{"formula": "Ca₂Ni₃PtSn₄", "sg": "P4̄m2, #115", "case": "119Sn Mössbauer spectrum", "xc": "r²SCAN", "average Mössbauer isomer shift (IS) referenced to CaSnO₃ or SnO₂ [mm/s]": 1.72}
{"formula": "CrPt₁₂Sn₃", "sg": "P4/mmm, #123", "case": "119Sn Mössbauer spectrum", "xc": "r²SCAN", "average Mössbauer isomer shift (IS) referenced to CaSnO₃ or SnO₂ [mm/s]": 1.38}
{"formula": "Sn₄Bi₃", "sg": "R3̄m, #166", "case": "119Sn Mössbauer spectrum", "xc": "r2SCAN+rVV10", "average Mössbauer isomer shift (IS) referenced to CaSnO₃ or SnO₂ [mm/s]": 2.65}
{"formula": "CrSn₃Se₆", "sg": "R3, #146", "case": "119Sn Mössbauer spectrum", "xc": "r2SCAN+rVV10", "average Mössbauer isomer shift (IS) referenced to CaSnO₃ or SnO₂ [mm/s]": 2.77}
{"formula": "Ca2In4Sn3", "sg": "C2/m", "case": "119Sn Mössbauer spectrum", "xc": "r²SCAN", "average Mössbauer isomer shift (IS) referenced to CaSnO₃ or SnO₂ [mm/s]": 2.52}
{"formula": "SrHg₂Sn₂", "sg": "C2/m, #12", "case": "119Sn Mössbauer spectrum", "xc": "r²SCAN", "average Mössbauer isomer shift (IS) referenced to CaSnO₃ or SnO₂ [mm/s]": 2.11}
{"formula": "BaRh4Sn6", "sg": "I-42m", "case": "119Sn Mössbauer spectrum", "xc": "r²SCAN", "average Mössbauer isomer shift (IS) referenced to CaSnO₃ or SnO₂ [mm/s]": 1.95}
{"formula": "La₄FeSn₈", "sg": "Pmm2, #25", "case": "119Sn Mössbauer spectrum", "xc": "r²SCAN", "average Mössbauer isomer shift (IS) referenced to CaSnO₃ or SnO₂ [mm/s]": 2.15}